DFT results

Q: What does HSE give for Sr5TeSe4 (No. 139) (at a pressure of 1 GPa)?
A: The theoretical lowest direct bandgap is 2.706 eV.

Q: What does r²SCAN give for SrAgAsO4 (No. 63)?
A: The static relative permittivity is 10.0.

Task: estimate the GGA-PBEsol result for W3Zn2CdIn6 (No. 69) (same cell size and shape as W3Zn2CdAl6).
Answer: density of states N(E) averaged over approximately EF ± 0.4 eV 0.213 states/eV per atom

Q: What does r²SCAN give for MgHgSn2P4 (I-4) (+0.8% uniaxial strain along [001]) (remark: without LO-TO splitting)?
A: The maximum zone-center phonon frequency (no LO-TO splitting) is 365 1/cm.

Task: estimate the r²SCAN result for CuInSSe (No. 24) (-2.25% strain along the [001] axis, no transverse cell relaxation).
Answer: lowest ω_opt(Γ) (< 0 if imaginary) 59.26 1/cm

Q: What does SCAN+rVV10 give for TaRu5Si4 (P4/mmm)?
A: The average volume per atom is 12.8 Å³ per atom.

Task: estimate the PET-OMat-S (machine-learned potential) result for In2Al3N5 (No. 166) (at a pressure of 2.5 GPa).
Answer: κl,avg (300 K) 9.057 W/(m·K), phonon thermal conductivity κph in the plane normal to c at 300 K 10.21 W/(m·K), c-axis phonon thermal conductivity κph at T = 300 K 6.745 W/(m·K) and isotropic average of the lattice thermal conductivity tensor at 300 K in the absence of isotopic disorder 9.065 W/(m·K)

Task: estimate the GGA-PBEsol result for Hf2CS (No. 160) (remark: doubtful).
Answer: ωp ∥ c 1.335 eV and c-axis resistivity scaling figure of merit (ρ0λ) 127.0 10⁻¹⁶ Ω m²

Q: What does HSE give for Ru4NiRh3P4 (No. 215)?
A: The polycrystalline shear modulus in the Voigt-Reuss-Hill approximation is 64.65 GPa, the modulus of elasticity (Hill average) is 179.3 GPa, the c11 is 527.1 GPa, the c12 is 132.2 GPa, the c44 is 23.47 GPa and the Poisson's ratio (Voigt–Reuss–Hill average) is 0.387.

Q: What does AM05 give for TiTe (No. 187) (remark: doubtful: it includes the strain energy of another functional's geometry)?
A: The formation energy is -0.69 eV per atom.

Q: What does GGA-PBEsol give for Ca3GaN (Pm-3m)?
A: The density of states N(E) averaged over approximately EF ± 0.2 eV is 0.736 states/eV per atom, the polycrystalline shear modulus in the Voigt-Reuss-Hill approximation is 38.69 GPa, the modulus of elasticity (Hill average) is 93.84 GPa, the c11 is 103.6 GPa, the c12 is 29.89 GPa and the c44 is 39.96 GPa.

Q: What does MACE-MPA-0 (machine-learned potential) give for BaNbAuAs2 (No. 119)?
A: The formation energy is -0.60 eV per atom.

Q: What does rVV10 give for VNi2Al3 (No. 123)?
A: The average volume per atom is 12.9 Å³ per atom.

Task: estimate the PET-OMAD-S (machine-learned potential) result for CaAg3Si2 (No. 65).
Answer: bulk modulus K 86 GPa

Q: What does r²SCAN+D3(BJ) give for wurtzite-derived Mg2PN3 (uniaxially strained by -1% along [001])?
A: The lowest ω_opt(Γ) (< 0 if imaginary) is 247.0 1/cm, the average high-frequency dielectric constant is 3.955 and the static refractive index n(0) averaged over directions is 1.989.

Q: What does PET-OMAD-S (machine-learned potential) give for Sr5Mg (No. 187)?
A: The average volume per atom is 47.5 Å³ per atom.